PBEsol gives Ag3In4Bi (space group Pm) a ρ of 9.051 g cm⁻³, an average nearest-neighbor distance ⟨d_NN⟩ of 2.876 Å, a lattice parameter a of 5.445 Å, a unit cell dimension b of 4.597 Å, a c-axis lattice parameter of 7.290 Å and an interaxial angle β in the conventional cell of 94.36 deg.